beta-silicon nitride, Al_Si defect, charge -1, atom: N with 2 Si at 1.69 Å and 1 Al at 1.83 Å, 1.8 Å from the defect | DFT (r2SCAN) | Bader charge of N (ground state) -2.32 e | change in the Bader charge of N (from the perfect crystal) -0.01 e